First-principles data

[r2SCAN+rVV10] amorphous SiO2 with 4.1×10¹⁴ OH/cm², reaction O-H* + RuCp2 → O-Ru(C5H5)* + CpH (RuCp2 = bis(cyclopentadienyl)ruthenium) at a full inhibitor layer of bis(dimethylamino)dimethylsilane (bound by SiMe2(NMe2)2 + H* → SiC4H12N* + C2H7N; 2.1 per nm²), less one molecule per cell,, 1.45 nm² cell (remark: one patch of a glass that a learned potential made; the reference layer relaxed to a lower form; the slab has a lower form): Bader charge of the reacting O atom at the transition state = -1.47 e, Bader charge of the reacting H atom at the transition state = 0.47 e, Bader charge of the reacting Ru atom at the transition state = 0.78 e, Bader charge of the reacting C atom at the transition state = -0.18 e
[r2SCAN+rVV10] OH-terminated α-Al2O3(0001) with a bridging-OH coverage of 15.3 per nm², reaction O-SiMe3* + ZnEt2 → O-ZnEt* + SiMe3Et (inhibitor's displacement; following O-H* + SiMe3(NMe2) → O-SiMe3* + HNMe2; the grafted Si is bonded to one O of the surface), 1.37 nm² cell: Bader charge of the reacting O atom at the transition state = -1.49 e, Bader charge of the reacting Si atom at the transition state = 2.65 e, Bader charge of the reacting Zn atom at the transition state = 0.84 e, Bader charge of the reacting C atom at the transition state = -0.30 e
[r2SCAN+rVV10] hydroxylated monoclinic HfO2(-111) slab with a terminal OH density of 2.3 nm⁻² and a bridging OH density of 2.3 nm⁻², reaction Hf(NMe2)4 → Hf(NMe2)3* + NMe2* (with further changes of bonds; Hf(NMe2)4 = tetrakis(dimethylamido)hafnium), 1.31 nm² cell: Bader charge of the reacting O atom at the transition state = -1.31 e, Bader charge of the reacting N atom at the transition state = -1.24 e
[r2SCAN+rVV10] amorphous Ta2O5 with 4.7×10¹⁴ OH/cm², reaction O-H* + Ru(tmm)(CO)3 → O-Ru(CO)3(tmm·H)* (Ru(tmm)(CO)3 = tricarbonyl(trimethylenemethane)ruthenium) at a full inhibitor layer of aniline (bound by aniline + OH* → C6H6N* + H2O; 3.9 per nm²), less one molecule per cell,, 1.27 nm² cell (remark: one patch of a glass that a learned potential made; the slab has a lower form): Bader charge of the reacting O atom at the transition state = -1.12 e, Bader charge of the reacting H atom at the transition state = 0.28 e, Bader charge of the reacting Ru atom at the transition state = 0.96 e, Bader charge of the reacting C atom at the transition state = -0.22 e
[r2SCAN+rVV10] amorphous TiO2 with 4.1×10¹⁴ OH/cm², reaction O-H* + Ru(C6H6)(chd) → O-Ru(chd)(C6H6·H)* (Ru(C6H6)(chd) = (benzene)(1,3-cyclohexadiene)ruthenium), 1.46 nm² cell (remark: one patch of a glass that a learned potential made): Bader charge of the reacting O atom at the transition state = -1.00 e, Bader charge of the reacting H atom at the transition state = 0.20 e, Bader charge of the reacting Ru atom at the transition state = 0.77 e, Bader charge of the reacting C atom at the transition state = -0.07 e
[r2SCAN+rVV10] native copper oxide modeled as Cu2O(100) with 5.6 bridging OH nm⁻², reaction O-H* + MoCl5 → O-MoCl4* + HCl at a full inhibitor layer of ethanol (bound by EtOH + OH* → C2H5O* + H2O; 5.6 per nm²), less one molecule per cell,, 1.43 nm² cell (remark: an unconfirmed saddle): Bader charge of the reacting O atom at the transition state = -1.13 e, Bader charge of the reacting H atom at the transition state = 0.37 e, Bader charge of the reacting Mo atom at the transition state = 1.96 e, Bader charge of the reacting Cl atom at the transition state = -0.35 e
[r2SCAN+rVV10] hydroxylated monoclinic ZrO2(-111), with 4.5 bridging OH per nm², reaction O-H* + Hf(NMe2)4 → O-Hf(NMe2)3* + HNMe2 (Hf(NMe2)4 = tetrakis(dimethylamido)hafnium) at a full inhibitor layer of (dimethylamino)trimethylsilane (bound by SiMe3(NMe2) + H* → SiC3H9* + C2H7N; 3.0 per nm²), less one molecule per cell,, 1.33 nm² cell: Bader charge of the reacting O atom at the transition state = -1.30 e, Bader charge of the reacting H atom at the transition state = 0.54 e, Bader charge of the reacting Hf atom at the transition state = 2.50 e, Bader charge of the reacting N atom at the transition state = -1.25 e
[r2SCAN+rVV10] bare Ru(0001), reaction RuO4 → RuO3* + O* at a full inhibitor layer of iodoethane (bound by EtI → C2H4* + I* + ½ H2; 2.5 per nm²), less one molecule per cell,, 1.57 nm² cell: Bader charge of the reacting O atom at the transition state = -0.95 e